Calculated properties

PET-OMat-S (machine-learned potential) gives Mo4W2Si3 (C2, monoclinic) a volume of 18.0 Å³ per atom. DFT (r2SCAN) gives a neutral He interstitial in TiMn2 (Fd-3m) (24-atom cell, Mn-rich) (remark: doubtful: the cells may be in different spin or electronic states, so their differences needn't come from the stated change) a defect formation energy of 3.24 eV.